At the hybrid DFT (HSE06) level, Ti$_{3}$N$_{2}$S$_{3}$ [Cmcm] shows a cell volume per atom of 22.7 Å3/atom.

At the RPBE level, the (001) surface of Ba4Cu5Ag [P21/m] shows a H adsorption energy (RPBE) of -0.34 eV, a Cl adsorption energy (RPBE) of -2.63 eV and a DFT-RPBE ΔΔE_ads(H − Cl) of 2.29 eV.

At the DFT (r2SCAN) level, In4Nb7Mo5O24 [Cm] shows a density of 5.07 g/cm^3, an energy relative to the most stable decomposition products of 211 meV per atom and an E$_{coh}$ of 5.87 eV per atom.

At the HSE06 (on a learned potential's structures, which DFT didn't relax again where its forces were small, with any size correction from that potential's own relaxations, and in HSE06's lattice) level, CrRhO$_{3}$ [R$\bar{3}$] (ion: Cu, by: interstitial, directions: 1) shows a HSE06-calculated migration energy E$_{m}$ of Cu_i along the easiest route of 2.91 eV.

According to r²SCAN+rVV10, an InGaTe$_{2}$(001) slab [P2/m] has a γ$_{surf}$ of 0.12 J/m^2.

At the DFT (PBEsol) level, Rh$_{6}$GeSiAs$_{2}$ [Amm2] shows a shear modulus of 70 GPa and a tensile modulus of 187 GPa.

At the DFT (r2SCAN) level, a rutile NbO$_{2}$(110) slab shows a work function of 3.85 eV.

At the r²SCAN+rVV10 level, the (221) surface of Lu2NiGe6 [C2/m] (no spin) shows a work function of 4.22 eV.